Computed values

Calculations on CsLiPaS3 (#63) with r2SCAN+rVV10 yield a ⟨q_Bader⟩(Cs) of 0.82 e, a ⟨q_Bader⟩(Li) of 0.87 e, a ⟨q_Bader⟩(Pa) of 2.23 e and a ⟨q_Bader⟩(S) of -1.30 e.